Calculated properties

r2SCAN gives Mn interstitial migration in Zr (zirconium) in P6₃/mmc, #194 (remark: not checked against measurements) a highest saddle-point energy along the Mn diffusion path relative to bulk Mn of 1.99 eV.

scalar-relativistic CCSD(T) gives an isolated system of one neutral iron atom and one neutral germanium atom (b = 0 trajectory on the lowest electronic state found, as a function of relative translational energy) (remark: not checked against measurements; less sure, as one determinant describes the pair poorly) a distance of closest approach at 1 eV of 1.756 Å, a distance of closest approach at 3 eV of 1.657 Å, a distance of closest approach at 10 eV of 1.467 Å and a distance of closest approach at 30 eV of 1.248 Å.

ωB97X-D3(BJ) gives gaseous PdCpH⁺ (doublet, rearranged, cation of: (cyclopentadienyl)hydridopalladium) a zero-point energy correction of 2.586 eV.

a mean-field microkinetic model on rev-vdW-DF2 (worse than guessing on published processes) predicts that thermal Ni(CH2CHCH2)Cp/O₂/CH₃OH ALD of Ni on Ni(111) (doses: 10 Pa for 2 s then 100 Pa for 10 s then 100 Pa for 10 s, with 5 s purges) (remark: this model missed its lab check; may miss an oxide, with no Hubbard U; the model has no sink for the precursor's carbon, so any that stays limits growth; saturation is unsure, as dense layers rebuild the surface; rests on which adsorbates are assumed to crowd each other; the precursor may go on decomposing, so the real window may end far lower; the film may be impure) has a lower limit of the ALD temperature window (scanned from 50 to 400 °C) of 200 °C.

HSE06 gives the Ca-Li pair (Ca_Hf–Liᵢ) in monoclinic hafnia in P2₁/c, #14 (ground-state configuration in each charge state) (remark: not checked against measurements) a change in charged-state formation energy at EF = VBM, q = -1, hydrostatic ΔV/V = -1.5% of 184 meV, a change in charged-state formation energy at EF = VBM, q = -1, hydrostatic ΔV/V = +1.5% of -171 meV, a ΔE_form (-2% biaxial strain, (001) plane, q = -1, EF at VBM) of 424 meV, a formation energy change ΔE_form at the VBM for defect charge -1 (uniaxial stress ∥ [100], -1% strain) of 118 meV and a formation energy change ΔE_form at the VBM for defect charge -1 (uniaxial stress ∥ [100], +1% strain) of -123 meV.

r²SCAN+rVV10 on rescaled r²SCAN geometries gives one Ar atom captured by the Co monovacancy in CoSi₂ (cobalt disilicide) in Fm-3m, #225 (Ar coordinated by 8 Si) (remark: not checked against measurements) an interstitial Ar–vacancy binding energy without zero-point correction (positive = attractive) of 1.63 eV and a zero-point-corrected vacancy binding energy E_bind of interstitial Ar (ZPE from r2SCAN, positive when binding is favorable) of 1.62 eV.

r²SCAN ΔSCF gives an O atom (neighbours Ga at 1.83 Å (which has 4 O), Ga at 1.92 Å (4 O), Ga at 1.98 Å (5 O); 1.82 Å from the defect) at an O vacancy (charge +2; the missing O was bonded to 3 Ga; nearest metals Ga at 2.0 Å, Ga at 2.2 Å, Ga at 2.6 Å, Ga at 3.1 Å and Ga at 3.4 Å) in am-Ga₂O₃ (remark: not checked against measurements; a learned potential made the glass; without the cell's charged background, about 0.2 eV higher per unit of positive charge) a ΔBE(O 1s) relative to the O mean in the defect-free film of 0.65 eV.

r2SCAN gives an O atom (bonded to 1 Ga and 3 Zn; 3.45 Å from the defect) at an O vacancy (charge 0; the missing O was bonded to 4 Zn; nearest metals Zn at 1.6 Å, Zn at 1.8 Å, Zn at 1.8 Å, Zn at 2.9 Å and Zn at 3.1 Å) in amorphous In-Ga-Zn oxide (In:Ga:Zn = 1:3:6) (remark: not checked against measurements; a learned potential made the glass; with the core hole its sign may differ) an O 1s XPS binding energy shift (initial-state approximation) referenced to the mean of all O sites in the defect-free film of 0.36 eV and a ΔEB(O 1s, initial state) with respect to the same site in the defect-free cell of -0.01 eV.

HISS + transition-state theory with a kT/h prefactor gives an O dangling bond (backed by two Al) near the interface of amorphous Al2O3 on monolayer MoS2 (1.7 Å into the amorphous Al2O3 from interface 1, total charge 0, reaction: O-H + H′2 → O-H′ + HH′) (remark: one path at one site in one model; an end point may not be fully relaxed; not checked against measurements) a log10(k_rev/s⁻¹) with zero-point energy correction at 125 °C of -2.3 and a log10(k_rev/s⁻¹) with zero-point energy correction at 400 °C of 4.2.

r²SCAN+rVV10 gives (Mg, Zr)-codoped Al₀.₇₅Sc₀.₂₅N in the rocksalt structure (2.08% and 2.08% of cation sites, respectively) (fully relaxed Al₃₄Sc₁₂ZrMgN₄₈ supercell, one special quasi-random structure) an ECN(Zr) of 5.9, an average bond length of Zr of 2.142 Å, an ECN(N) of 5.8 and an average bond length of N of 2.085 Å.

HSE06 on r²SCAN geometries predicts that InGaZnO4 (R3m) with Pb on 25% of the Ga sites (3.1×10²¹ cm⁻³) (crystal with Ga and Zn in separate layers, periodic array of neutral dopants, at the undoped r2SCAN lattice, no spin-orbit coupling) (remark: not checked against measurements; unreliable, as the coarse k-mesh may polarize the carriers falsely; its carriers are neither clearly free nor bound) has a magnetic moment per dopant atom of 0.93 μB, a Pb local moment of 0.29 μB and a magnetization on the sites adjacent to Pb of 0.52 μB.

LDA gives perovskite BaTiO3 with 1 Sr for Ba and 1 Hf for Ti in 8 formula units (one quasi-random cell, stress-free) (remark: not checked against measurements) an E − 0.875 E(perovskite BaTiO₃) − 0.125 E(perovskite SrHfO₃) of 7.0 meV per formula unit.

r²SCAN with a full core hole predicts that an O atom (neighbours Zn at 1.94 Å (which has 4 O), In at 2.15 Å (6 O), Zn at 2.21 Å (5 O), In at 2.23 Å (5 O)) in amorphous indium-zinc oxide (2:1 In:Zn) (pristine structure from quench run 4, 1 eV line broadening, absolute energy scale set by the measured peak of ZnO) (remark: not checked against measurements; a learned potential made the glass) has a σ_peak (O K-edge absorption, 1st of 3 peaks) of 1.02 Mb, an oxygen K-edge photoabsorption cross section at peak 2 of 3 of 0.71 Mb and an absolute height of the 3rd of 3 oxygen K-edge absorption peaks of 0.53 Mb.

binary-encounter-Bethe (BEB) theory on G0W0 levels//ωB97X-D3(BJ) gives gaseous Si(NiPr2) (name: (diisopropylamido)silicon) (remark: not checked against measurements) an electron energy at the ionization cross section maximum of 68 eV.

r²SCAN+rVV10//rev-vdW-DF2 gives the elementary step MoCl₄(ads) + H(ads) → MoCl₃(ads) + HCl(ads) on the Si-terminated (110) surface of Mo₅Si₃ (remark: this method puts whole depositions too far uphill; a bond is so stretched that an adsorbate may be little more than its pieces) an energy change of the surface reaction, each species adsorbed on its own of 0.64 eV.

optB88-vdW//rev-vdW-DF2 gives the reaction Ru(C2H5)Cp(CO)2* → Ru(C2H5)(CO)2* + (Cp)* on Ru(0001) precovered with 10.1 H per nm² (surface cell area 1.59 nm²) (remark: the same calculation in rev-vdW-DF2 missed its lab check on clean surfaces' barriers; the barrier may be too high, as the path starts above the reactants' lowest state; the search may have missed a lower arrangement of the layer; DFT didn't follow the whole path) a barrier height from the adsorbed reactant to the transition state of 1.39 eV and a transition-state energy referenced to the vapor-phase reactant of -0.99 eV.